DFT results

wurtzite copper monochloride(10-10) surface, t_film = 13.2 Å / PET-MAD-S 1.6 (machine-learned potential) / specific surface energy -0.04 J m-2
rock-salt aluminium nitride(1 1 0) surface, t_film = 21.5 Å / GGA-PBEsol / specific surface energy 3.42 J m-2
GeSiCSn (space group P3m1), (11-20) surface, 7.4 Å film / r2SCAN meta-GGA (remark: doubtful: it includes the strain energy of another functional's geometry) / specific surface energy 0.97 J m-2
15R-zinc monosulfide(11-20) surface (space group R3m, rhombohedral), t_film = 7.6 Å / PET-OMat-S+D3(BJ) (machine-learned potential) / specific surface energy 0.65 J m-2
AlSb (aluminium antimonide) (space group F-43m, cubic), (1 1 0) surface plane, t_film = 13.2 Å / GGA-PBEsol (remark: doubtful: it includes the strain energy of another functional's geometry) / specific surface energy 0.63 J m-2
HfSnS4 (space group Pc), (010) surface, 12.6 Å film / GGA-PBEsol / specific surface energy 0.53 J m-2
ZrWGe2Si2 (space group Amm2), (010) surface, 9.5 Å film / PET-OMAD-S (machine-learned potential) / specific surface energy 1.53 J m-2
Cr1 Sn2(0001) surface (space group P6222, hexagonal), t_film = 12.4 Å / GGA-PBE (remark: doubtful: it includes the strain energy of another functional's geometry) / specific surface energy 0.32 J m-2
ordered AlAs0.75Sb0.25(0 1 0) surface (space group Cm, monoclinic), t_film = 4.1 Å / GGA-PBEsol / specific surface energy 0.61 J m-2
Cd3 S2 Se1(1 0 0) surface (space group Imm2, orthorhombic), t_film = 10.4 Å / optB86b-vdW (remark: doubtful: it includes the strain energy of another functional's geometry) / specific surface energy 0.50 J m-2
Ta1 Ti1 W2(0 1 0) surface (space group Cmm2, orthorhombic), t_film = 4.6 Å / GGA-PBE / specific surface energy 2.62 J m-2
CaN2 (calcium pernitride) (space group I4/mmm, tetragonal), (1 0 0) surface plane, t_film = 8.9 Å / MACE-MPA-0 (machine-learned potential) / specific surface energy 0.45 J m-2